When cubic ZrIrSb in F-43m, cubic is calculated with DFT-r2SCAN, the ΔE<sub>f</sub> is -1.13 eV/atom.
We ran DFT (LDA) on MgBe2ZnS4 in P-42m and found that its wavenumber of the lowest-lying optical phonon at the Brillouin zone centre (negative if imaginary) is 114.5 cm^-1.
We ran PBEsol+SOC on cubic Pt<sub>2</sub>CuAs in Fm-3m, cubic and found that its calculated electronic band gap is 0.00 eV.
We ran DFT-PBEsol on orthorhombic NbCu in Cmcm, orthorhombic and found that its density of states within about 0.2 eV of the Fermi energy is 0.682 states/eV per atom, its polycrystalline shear modulus in the Voigt-Reuss-Hill approximation is 46.81 GPa, its polycrystalline Young's modulus (Hill) is 129.3 GPa, its ħω_p (directional average) is 5.456 eV, its direction-averaged resistivity scaling figure of merit (ρ<sub>0λ</sub>) is 8.725 10⁻¹⁶ Ω m² and its ν (Hill average) is 0.381.
We ran r2SCAN+rVV10 on NiAu3 in P4/mmm (-1.5% biaxial strain in the (001) plane) and found that its density of states within about 0.2 eV of the Fermi energy is 0.549 states/eV per atom, its mean Fermi velocity ⟨v<sub>F</sub>⟩ is 5.509 10⁵ m/s, its E<sub>strain</sub> is 1.579 meV/atom and its avg. in-plane stress (+ = tension) is -0.989 GPa.
When Zr2SnSSe5 in P3m1 is calculated with rVV10, the atomic volume is 26.0 Å^3/atom.
When BaBi2S4 in R-3m is calculated with GAM, the m<sub>e</sub>* is 0.36 m0.
We ran DFT-r2SCAN on Nb3VP4 in P3m1 (on the lattice of Hf3VP4) and found that its wavenumber of the lowest-lying optical phonon at the Brillouin zone centre (negative if imaginary) is 57.35 cm^-1.